Simulation summary

[r2SCAN+rVV10] amorphous SiO2 surface model (OH coverage = 4.1 nm⁻²), band of the rock of CH3 bonded to Si (the highest in wavenumber of 3 such; 2 modes per cell) at the reacting site after the step O-H* + SiMe3(OMe) → O-SiMe2(OMe)* + CH4, 1.5 nm² cell (remark: such values missed their lab check in r2SCAN+rVV10; one small patch, and a learned potential made the glass; the product may have lower forms): harmonic wave number of the lowest-energy mode in the band = 853 cm^-1, ν̃_harm of the band's highest-wavenumber component = 867 cm^-1